DFT results

Formula & Space group & Method & Result \\
\hline
LaPdBi & P6_3/mmc & r2SCAN+rVV10 & nearest neighbours (Pd–Bi) 2.73 Å; nearest neighbours (La–Pd) 3.41 Å \\
CsEuSiS4 & P212121 & r2SCAN+rVV10 & nearest neighbours (Si–S) 2.10 Å; nearest neighbours (Eu–S) 2.83 Å; nearest neighbours (Cs–S) 3.45 Å \\